TaW2N3 (space group No. 187) by PET-OMat-S (machine-learned potential) => volume 11 Å³/atom
A7 Sb by revTPSS (remark: doubtful) => density of states within about 0.2 eV of the Fermi level 0.078 states/eV per atom
ordered ZnSe0.4Te0.6 (space group No. 12) by HSE03 => calculated band gap 0.0 eV
PbCd5S2Se4 (space group No. 8) by MACE-MPA-0 (machine-learned potential) => volume 30 Å³/atom
MnGa4 (space group No. 229) by RPBE => net magnetic moment 0.0 μB/atom
cubic PbTiO3 (space group No. 221) by r2SCAN => bulk modulus 192 GPa; vs experimental value: PbTiO3 (tetragonal perovskite, P4mm): bulk modulus = 88 GPa (single crystal, Brillouin light scattering)
AlBNAs (space group No. 187), +1% biaxial strain in the (0001) plane by LDA => calculated smallest direct gap 0.840 eV
HfTa2Nb2C5 (space group No. 44), +1% biaxial strain in the (001) plane by PBE => longest distance from Hf to its first shell of neighbours 2.293 Å, strain normal to the (001) plane -0.555 %